Simulation summary

6H-CdI2 in P3m1 by HSE03 -> calculated widest gap near the Fermi level 2.953 eV, calculated gap between filled and empty levels 2.953 eV [measured: CdI2 (phase not stated): band gap 3.48 eV]